Computed values

InGaAl₄As₆ [#21] (+2.4% (001) biaxial strain) was studied in GGA-PBEsol, where its CBM effective mass equals 0.07 m0. ZnAl2S4 [Fd-3m] (+1.6% uniaxial strain along [110], other dimensions held) was studied in GGA-PBE, where its CBM effective mass equals 0.29 m0.